## TaAlRu3 [#63]
r2SCAN+SOC results
electronic DOS in a window of about ±0.2 eV centered on the Fermi energy: 0.524 states/eV per atom

## IrCu7 [P4/mmm]
HSE06 hybrid DFT results
electronic DOS in a window of about ±0.2 eV centered on the Fermi energy: 0.273 states/eV per atom

## Zr4CN3 [#166], at 3 GPa
AM05 results
electronic DOS in a window of about ±0.2 eV centered on the Fermi energy: 0.303 states/eV per atom

## LaIrSn3 [#107]
DFT (PBEsol) results
electronic DOS in a window of about ±0.2 eV centered on the Fermi energy: 0.349 states/eV per atom
G_VRH: 26.02 GPa
Young's modulus (Voigt–Reuss–Hill average): 71.15 GPa
c11: 146.8 GPa
c12: 50.78 GPa
c13: 67.66 GPa

## D1a MoNi4, (001) in-plane biaxial strain of +3%, no out-of-plane cell relaxation
TM results
electronic DOS in a window of about ±0.2 eV centered on the Fermi energy: 1.087 states/eV per atom

## B2 TiRu, -4.5% [111] uniaxial strain
r2SCAN meta-GGA results
electronic DOS in a window of about ±0.2 eV centered on the Fermi energy: 0.228 states/eV per atom
mean Fermi velocity ⟨vF⟩: 7.566 10⁵ m/s
total energy per atom referenced to zero strain: 24.94 meV per atom
uniaxial tensile stress (negative in compression): -12.77 GPa

## Sc4PdNi2Cu [R-3m], -0.5% biaxial strain in the (10-10) plane
optB86b-vdW results
electronic DOS in a window of about ±0.2 eV centered on the Fermi energy: 0.676 states/eV per atom

## Mn2Fe3 [#12]
PBEsol+SOC results
electronic DOS in a window of about ±0.2 eV centered on the Fermi energy: 1.415 states/eV per atom
highest spin moment of any atom: 2.021 μ_B
largest single-atom μ_orb (magnitude): 0.043 μ_B

## ZrTaRh2 [#123]
LDA (VWN) results
electronic DOS in a window of about ±0.2 eV centered on the Fermi energy: 0.792 states/eV per atom
mean Fermi velocity ⟨vF⟩: 3.216 10⁵ m/s

## Zr2C [#164]
HSE06 hybrid DFT results
electronic DOS in a window of about ±0.2 eV centered on the Fermi energy: 0.415 states/eV per atom
mean Fermi velocity ⟨vF⟩: 4.302 10⁵ m/s

## Ba2Ag3Ga [#25]
DFT (PBEsol) results
electronic DOS in a window of about ±0.2 eV centered on the Fermi energy: 0.602 states/eV per atom

## NdInOSe2 [#129], at 4.5 GPa
r2SCAN meta-GGA results
electronic DOS in a window of about ±0.2 eV centered on the Fermi energy: 0.897 states/eV per atom
spin polarisation of the electronic states near the Fermi level: 95.12 %
highest spin moment of any atom: 2.691 μ_B